[rev-vdW-DF2] reaction Rh(acac)* → Rh(CH3C(O)CHC(CH2)O)* + H* on Rh(211), acac: acetylacetonate (remark: this method missed its lab check): activation barrier from the adsorbed reactant = 0.42 eV
[rev-vdW-DF2] C2* → 2 C* on the Ni(111) surface (remark: this method missed its lab check): activation barrier from the adsorbed reactant = 1.46 eV
[optB88-vdW//rev-vdW-DF2] elementary step RuO4* + * → RuO3* + O* on Ru(0001) (remark: the same calculation in rev-vdW-DF2 missed its lab check; it probably has a faster way to split; the saddle is mainly another motion than the bond's breaking; further bonds break past the saddle): activation barrier from the adsorbed reactant = 0.14 eV, energy of the transition state relative to the gas-phase reactant = -4.55 eV
[optB88-vdW//rev-vdW-DF2] elementary step SiHF* + * → SiH* + F* on Ir(111) (remark: the same calculation in rev-vdW-DF2 missed its lab check): activation barrier from the adsorbed reactant = 1.18 eV
[r²SCAN+rVV10//rev-vdW-DF2] dissociation of Al(CH3CH(CH2)CH3)F2* into Al(CH3CH(CH2)CH3)F* and F* on Al-terminated Al3Ta(110) (remark: the same calculation in rev-vdW-DF2 missed its lab check): activation barrier from the adsorbed reactant = 0.87 eV, energy of the transition state relative to the gas-phase reactant = -1.67 eV
[rev-vdW-DF2] reaction Ni(tmeda)(C2H4)Cl* → Ni(tmeda)Cl* + C2H4* on Al/Ni-terminated NiAl(110), tmeda: tetramethylethylenediamine (remark: this method missed its lab check; a bond is so stretched that an adsorbate may be little more than its pieces; only an estimate, as no saddle converged): activation barrier from the adsorbed reactant = 0.15 eV
[RPBE//rev-vdW-DF2] H2(a) → 2 H(a), CoAl(110), Al/Co termination (remark: it probably has a faster way to split; the saddle is mainly another motion than the bond's breaking): activation barrier from the adsorbed reactant = 0.15 eV, energy of the transition state relative to the gas-phase reactant = 0.15 eV
[rev-vdW-DF2] the reaction AlH(Me-amd)* → Al(Me-amd)* + H* on Al-terminated RuAl(100), Me-amd: N,N'-dimethylacetamidinate (remark: this method missed its lab check): activation barrier from the adsorbed reactant = 0.95 eV
[RPBE//rev-vdW-DF2] C2H2* → CHC* + H* on the Si-terminated CoSi2(111) surface: activation barrier from the adsorbed reactant = 1.78 eV, energy of the transition state relative to the gas-phase reactant = -0.06 eV
[optB88-vdW//rev-vdW-DF2] the reaction Ru(cyclo[CH2CHCHCHCHCH])(CO)3* → Ru(CO)3* + cyclo[CH2CHCHCHCHCH]* on Ru/Si-terminated CsCl-type RuSi(110) (remark: the same calculation in rev-vdW-DF2 missed its lab check; only an estimate, as no saddle converged): activation barrier from the adsorbed reactant = 0.41 eV
[r²SCAN+rVV10//rev-vdW-DF2] dissociation of adsorbed CHNH into adsorbed CNH and H on Mo/Si-terminated tetragonal MoSi2(110) (remark: the same calculation in rev-vdW-DF2 missed its lab check; a much lower path may exist): activation barrier from the adsorbed reactant = 1.75 eV
[RPBE//rev-vdW-DF2] elementary step N2H4* + * → NH2NH* + H* on Mo(110): activation barrier from the adsorbed reactant = 0.69 eV, energy of the transition state relative to the gas-phase reactant = -0.22 eV